DFT results

Task: estimate the PET-OMat-S (machine-learned potential) result for monoclinic Pd₈Cu₂In [No. 12].
Answer: volume 15.1 Å³ per atom